Calculations on AuPt4Ti5 (P4/mmm, tetragonal) with HSE (remark: without LO-TO splitting) yield a highest-frequency Γ mode without LO–TO splitting of 297 cm-1.
With LDA, we obtain for RuCo2NiAl2 (P3m1) (remark: doubtful; without LO-TO splitting) a highest-frequency Γ mode without LO–TO splitting of 415 cm-1.